{"compound": "RbY2TlS4", "space_group": "P-6m2", "system": "(11-20) surface, 10.0 Å film", "method": "GAM", "remark": "doubtful: it includes the strain energy of another functional's geometry", "γ_surf [J/m^2]": 0.5}
{"compound": "magnesium zinc oxide (Mg3Zn4O7)", "space_group": "Imm2", "system": "Ca dopant on a Mg site (Ca_Mg) (site 2 of 2), 1/6 substitution", "method": "SevenNet-l3i5 (machine-learned potential)", "substitution energy E_sub [eV]": -0.1}
{"compound": "Nb2CSi", "space_group": "P63/mmc", "method": "r²SCAN", "unit cell dimension a [angstrom]": 3.229, "cell parameter along the c axis [angstrom]": 12.33}
{"compound": "intermetallic AgCu2Zn3", "space_group": "P4/mmm", "method": "SevenNet-l3i5 (machine-learned potential)", "remark": "doubtful: it relaxed to a cell whose proportions differ from the given one's by over 8%", "frequency of the lowest Γ-point optical mode (negative values denote imaginary frequencies) [cm-1]": 53.12}